{"compound": "monoclinic hafnium oxide", "space_group": "P2_1/c, No. 14", "system": "interstitial C atom, overall spin moment 0 μB when the defect charge is +4, 1 μB when it is +3, metastable arrangement when it is +4", "method": "HSE06", "remark": "one charge is never the lowest (negative U)", "mass-weighted displacement ΔQ between the charge states (+4/+3) [amu^½ Å]": 3.22, "largest displacement of an atom between the charge states (+4/+3) [Å]": 0.40}
{"compound": "bond-breaking attack by two HF on the Si–O bond of the low-k SiOCH model cluster Si(CH3)(OH)2–OSiH3 in water", "system": "associative alternative to the most favorable pathway found, 1 M etchant as a preformed complex, 3 added explicit waters", "method": "PBE0-D3(BJ)/SMD//B3LYP-D4", "remark": "this method missed its lab check", "Gibbs energy barrier at 25 °C (largest rise from the reactants or any minimum reached first) [kJ/mol]": 77.5}
{"compound": "4H-SiC", "space_group": "P63mc", "system": "Al on Si's site next to interstitial C, 4H polytype, charge 0, spin 1/2, on the quasi-cubic site of Si, about Cs symmetry, nucleus: Si with 4 C at 1.80 to 1.86 Å, 1.8 Å from the atom with the most spin, mean of 2 alike", "method": "DD-PBE0 on HSE06 geometries", "remark": "the isotropic part lacks core polarization", "isotropic ²⁹Si hyperfine coupling a [MHz]": -86.3, "axial ²⁹Si hyperfine coupling b (A∥ = a + 2b) [MHz]": -11.5}
{"compound": "NH3 adsorbed on the clean Cu2O(111) surface", "system": "molecularly adsorbed at 0.81 per nm²", "method": "RPBE-D3//r²SCAN+rVV10", "adsorption energy (negative if bound) [eV]": -1.57}
{"compound": "NO/Si(100)-(2×1)-H (one H bonded to each dimer atom)", "system": "molecularly adsorbed at 0.85 per nm²", "method": "r²SCAN+rVV10", "remark": "not checked against measurements; at best metastable, as a reacted form is lower in r2SCAN+rVV10", "adsorption energy (negative if bound) [eV]": -0.20}
{"compound": "a-HfO2/a-In3GaZn2O8 stack", "system": "In atom (bonded to 6 O at 2.10 to 2.30 Å; 2.4 Å into the amorphous In3GaZn2O8 from the interface) in a stack", "method": "HSE06 ΔSCF", "remark": "atoms' shifts narrowly missed their lab check; one small model of the interface", "core-level In 3d binding-energy shift (relative to the mean line inside the amorphous In3GaZn2O8) [eV]": -0.18}
{"compound": "B–O hydrolysis assisted by H3PO4(aq) in borosilicate glass modeled as the B(OH)F–OSi(OH)3 cluster", "system": "with 3 extra explicit water molecules and 1 M etchant, via an associative route other than the lowest route identified", "method": "LC-ωPBE-D3(BJ)/SMD//B3LYP-D4", "remark": "this method missed its lab check", "Gibbs energy barrier at 25 °C (largest rise from the reactants or any minimum reached first) [kJ/mol]": 62.4}
{"compound": "Rh atom inserted into amorphous Ru80P20", "system": "initial guess: largest voids, structure relaxed, mean across sites", "method": "PBEsol on r²SCAN geometries", "remark": "the same calculation in r2SCAN missed its lab check; a learned potential made the glass; some hops don't start from their lowest state; other atoms move most in some hops; some hops end in hardly any well; single hops understate the barrier to diffusion", "barrier of the easiest single hop [eV]": 1.17}
{"compound": "germanium", "system": "interstitial Sn atom, most stable configuration on the diffusion path", "method": "HSE06", "remark": "a rival form or path lies close; the same calculation in r2SCAN missed its lab check", "lowest principal value of the elastic dipole (positive if it expands the crystal) (charge +2, Fermi level at the valence band top) [eV]": 14.7, "middle principal value of the elastic dipole (positive if it expands the crystal) (charge +2, Fermi level at the valence band top) [eV]": 15.7, "highest principal value of the elastic dipole (positive if it expands the crystal) (charge +2, Fermi level at the valence band top) [eV]": 16.1}
{"compound": "IGZO", "space_group": "P2/m, No. 10", "system": "pair made of Li incorporated on the Zn sublattice and an In vacancy defect, ordered-cation cell, In site, coordination number 6 (O), d_avg = 2.19 Å, M = 2 μB (q = 0), M = 1 μB (q = -1)", "method": "HISS", "remark": "the same atoms are lower as another defect; from an extrapolated curve; such barriers missed their lab check, and real ones can be far lower", "classical capture barrier from the configuration-coordinate curves (hole capture at charge -1) [eV]": 0.03}
{"compound": "solid Ru(C5H3BrI)(C5H5) (C5H3BrI has SMILES Brc1c[cH-]cc1I)", "system": "molecular crystal, space group P212121, 4 formula units per primitive cell, hypothetical packing copied from the Fe analogue", "method": "r²SCAN+rVV10//rev-vdW-DF2", "remark": "the same calculation in rev-vdW-DF2 missed its lab check on differences between like compounds", "static sublimation energy (no vibrations) [kJ/mol]": 106.7, "sublimation enthalpy at 298 K [kJ/mol]": 101.9}
{"compound": "nitrogen diffusion along the coincidence-site-lattice interface between rhodium (111) and titanium-terminated TiN(111)", "system": "domain-matched at 16:13 surface unit cells, 13.9° twist, TiN carrying strains of -0.4% and -0.4%", "method": "RPBE", "remark": "the same calculation in r2SCAN missed its lab check; an idealized interface", "energy of the substitutional N above the most stable state of N there [eV]": 1.12, "energy of the interstitial N above the most stable state of N there [eV]": 0.00}
{"compound": "the aqueous cleavage of the Si-N bond of Si(NHSiH3)2F-NHSiH3 (a cluster model of silicon nitride) by water (helped by H2SO4)", "system": "3 further explicit waters, etchant at 1 mol/L, its parts already together, associative path", "method": "ωB97M-V/C-PCM//B3LYP-D4", "remark": "this method missed its lab check; the change with temperature is unreliable; ωB97M-V's Si-N barriers are far below those from measured etch rates", "log10 of the Eyring rate per bond in s⁻¹ (80 °C, 1 mol/L of preassociated etchant)": -1.6, "log10 of the Eyring rate per bond in s⁻¹ (160 °C, 1 mol/L of preassociated etchant)": 0.8}
{"compound": "elementary step SiIOH* + * → OH* + SiI* on tetragonal MoSi2(112) with Si termination", "method": "RPBE//rev-vdW-DF2", "remark": "no saddle, as the path falls straight to the products; further bonds break past the saddle", "energy of the proposed path's top above the adsorbed reactant [eV]": 0.12}
{"compound": "surface-bound CoI2 on silicon-terminated CoSi2(111)", "method": "r²SCAN+rVV10//rev-vdW-DF2", "remark": "the same calculation in rev-vdW-DF2 missed its lab check", "adsorption energy (negative if bound) [eV]": -3.50, "formation energy (against Co(s), HI(g) and H2(g)) [eV]": -2.98}
{"compound": "AlN(0001) with 3/4 ML NH2 and 1/4 ML NH3 on the top-layer Al atoms", "system": "reaction NH2* + aniline → NHPh* + NH3, supercell area of 1.00 nm²", "method": "ωB97M-V//r²SCAN+rVV10", "remark": "r2SCAN+rVV10 missed its lab check on barriers; a higher saddle may lie on the way; the polar slab has an unscreened field; the saddle may be that of another motion", "activation barrier (from the adsorbed state) [eV]": 1.87, "transition-state energy (relative to the separated reactants) [eV]": 1.14}
{"compound": "asymmetric 61.9° grain boundary (1 -5 5)/(-7 -1 1) (Σ17) in CsCl-type RuAl", "method": "r²SCAN", "remark": "not checked against measurements; a lower structure may exist", "grain boundary energy [J/m²]": 1.63}
{"compound": "the gas-phase ligand exchange BBr3 + Al(CH3)3 → BBr2CH3 + Al(CH3)2Br", "method": "transition-state theory with Eckart tunneling on PBE0-D3(BJ)//ωB97X-D3(BJ)", "remark": "not checked against measurements; overstated, as the saddle lies below the reactants", "log10 of the rate constant in cm³ molecule⁻¹ s⁻¹ (100 °C, high-pressure limit)": -15.0, "log10 of the rate constant in cm³ molecule⁻¹ s⁻¹ (200 °C, high-pressure limit)": -14.9, "log10 of the rate constant in cm³ molecule⁻¹ s⁻¹ (300 °C, high-pressure limit)": -14.8, "log10 of the rate constant in cm³ molecule⁻¹ s⁻¹ (400 °C, high-pressure limit)": -14.7}
{"compound": "amorphous SiO2 with 4.1 OH per nm²", "system": "reaction O-[C4H12NSi]* + Ru(acac)3 → O-Ru(acac)2* + [C4H12NSi]acac (Ru(acac)3 = tris(acetylacetonato)ruthenium) at a full inhibitor layer of bis(dimethylamino)dimethylsilane (bound by SiMe2(NMe2)2 + H* → SiC4H12N* + C2H7N; 2.1 per nm²), 1.45 nm² cell", "method": "HSE06-D3(BJ)//r²SCAN+rVV10", "remark": "not checked against measurements; one patch of a glass that a learned potential made; the slab has a lower form", "reaction energy (from the separated reactants to the adsorbed products) [eV]": 2.24, "reaction energy (from the separated reactants to the separated products) [eV]": 2.26}
{"compound": "tantalum disilicide", "space_group": "P6_222, No. 180", "system": "Pt dissolved, chemical potentials bounded by the elemental phases or spontaneous vacancy formation, competing compounds not considered", "method": "optB86b-vdW on r²SCAN geometries", "remark": "not checked against measurements", "equilibrium activation energy of diffusion as an interstitial, from its most stable site (Ta-rich) [eV]": 4.58, "equilibrium activation energy of diffusion as an interstitial, from its most stable site (Si-rich) [eV]": 3.90}
{"compound": "gaseous WCl3Br2⁻", "system": "anion of: dibromotrichlorotungsten", "method": "ωB97M-V//ωB97X-D3(BJ)", "ground-state spin multiplicity": 3}
{"compound": "reaction Ru(acac)2(CO)2(g) → Ru(s) + 11/2 C(s) + 3 CO2(g) + 7/2 CH4(g)", "system": "acac: acetylacetonate", "method": "r²SCAN+rVV10//rev-vdW-DF2", "remark": "this method missed its lab check, putting depositions too far uphill", "electronic reaction energy [eV]": -2.85, "reaction free energy with each gas at 1 bar (200 °C) [eV]": -6.47, "reaction free energy with each gas at 1 bar (300 °C) [eV]": -7.16, "reaction free energy with each gas at 1 bar (400 °C) [eV]": -7.82}
{"compound": "clean Co(0001)", "system": "reaction Ru(tmm)(CO)3 → C7H5O3Ru* + H* (by C-H scission; Ru(tmm)(CO)3 = tricarbonyl(trimethylenemethane)ruthenium) at a full inhibitor layer of aniline (bound by aniline → C6H6N* + ½ H2; 2.0 per nm²), less one molecule per cell,, surface cell area 1.47 nm², p = 10 Pa", "method": "transition-state theory on r²SCAN+rVV10", "remark": "not checked against measurements; from a constrained structure, not a true saddle; other bonds change too; the inhibitors move aside, over an unknown barrier; the top may be a constrained point on the way into the layer; with estimated vibrations", "log10 of the prefactor of the reaction from the adsorbed state in s⁻¹ (250 °C)": 12.7, "log10 of the rate constant of the reaction from the adsorbed state in s⁻¹ (250 °C)": 4.3}
{"compound": "uncoated TiN(100) substrate", "system": "ordered monolayer of the alkyne C10H18 (R-C≡CH → RCC* + ½ H2, R = octyl), 3.74 molecules/nm², 1 per cell", "method": "BEEF-vdW on rev-vdW-DF2 geometries", "remark": "not checked against measurements", "reaction energy per molecule (from the uncoated surface and the gas, negative if favourable) [eV]": -0.78, "work function of the uncoated surface [eV]": 3.15}
{"compound": "amorphous TiO2 with 4.1 OH per nm²", "system": "reaction MoCl5 → MoCl4* + Cl* at a full inhibitor layer of acetylacetone (enol) (bound by Hacac + OH* → C5H7O2* + H2O; 2.0 per nm²), less one molecule per cell,, 1.46 nm² cell, gas at 10 Pa", "method": "transition-state theory on r²SCAN+rVV10", "remark": "not checked against measurements; from a constrained structure, not a true saddle; one patch of a glass that a learned potential made; the true top may be higher; with estimated vibrations", "log10 of the prefactor of the reaction from the adsorbed state in s⁻¹ (400 °C)": 11.9, "log10 of the rate constant of the reaction from the adsorbed state in s⁻¹ (400 °C)": 6.8}
{"compound": "HfO2/SiO2/Si(110)", "system": "O atom (bonded to 2 Si at 1.60 to 1.61 Å with an angle of 141°; 2.6 Å into the amorphous SiO2 from the SiO2/HfO2 interface nearest the channel's lower face) in a stack", "method": "HSE06", "remark": "one small model of the interface", "intrinsic-atomic-orbital (IAO) charge of O (ground state) [e]": -0.94}
{"compound": "amorphous multicomponent oxide with In, Ga and Zn cations in a mole ratio of 1:3:2", "system": "Ga atom (bonded to 5 O at 1.89 to 2.06 Å), quenched structure 1, no defects", "method": "LAK on r²SCAN geometries", "remark": "such values missed their lab check; a learned potential made the glass", "quadrupole coupling C_Q of ⁷¹Ga [MHz]": 15.2}
{"compound": "a free-standing (-111) film of 5 cation layers cut from monoclinic (P21/c) Hf0.5Zr0.5O2", "system": "Hf and Zr in alternate planes, at +3% biaxial strain, bare", "method": "r²SCAN+rVV10", "remark": "the same calculation in HSE06 missed its lab check; the k-mesh can miss a band edge", "ionisation energy (from the bulk band edge, mean of both faces) [eV]": 7.03}
{"compound": "gallium nitride", "system": "pair made of As incorporated on the N sublattice and an interstitial H atom, overall spin moment 1 μB when the defect charge is 0, 0 μB when it is -1, metastable arrangement when it is 0", "method": "r²SCAN", "remark": "one charge is never the lowest (negative U); this method missed its lab check", "transition level above valence band (0/-1) [eV]": 1.22, "transition level below conduction band (0/-1) [eV]": 1.14}
{"compound": "rearranged form of bare β-Si3N4(0001), after replacing 2.7 N per nm² by 3 F each", "system": "reaction N(surface) + 3/2 F2(g) → 3 F(surface) + 1/2 N2(g), 1.50 nm² cell", "method": "rev-vdW-DF2//r²SCAN+rVV10", "remark": "not checked against measurements; a rebuilt layer, which a real surface needn't reach; its edge-sharing tetrahedra may be unusually reactive; this coverage is unstable against its neighbours, or a lower structure was missed", "mean reaction energy (from zero up to this coverage) [eV]": -14.16}
{"compound": "gas-phase abstraction MoH2Cp2 + OH → MoHCp2 + H2O", "method": "ωB97M-V//ωB97X-D3(BJ)", "remark": "this method missed its lab check on transition metals' reaction enthalpies", "reaction enthalpy at 298 K [kJ/mol]": -213.0, "Gibbs energy of reaction at 100 °C and 1 bar [kJ/mol]": -218.6, "Gibbs energy of reaction at 200 °C and 1 bar [kJ/mol]": -219.7, "Gibbs energy of reaction at 300 °C and 1 bar [kJ/mol]": -220.8, "Gibbs energy of reaction at 400 °C and 1 bar [kJ/mol]": -221.7}
{"compound": "isolated system of one neutral helium atom and one neutral niobium atom", "system": "lowest electronic state found, unrestricted calculation", "method": "scalar-relativistic r²SCAN", "net number of unpaired spins (1.3 Å apart)": 5, "net number of unpaired spins (1.4 Å apart)": 5, "net number of unpaired spins (1.5 Å apart)": 5, "net number of unpaired spins (1.6 Å apart)": 5, "net number of unpaired spins (1.8 Å apart)": 5, "net number of unpaired spins (2 Å apart)": 5}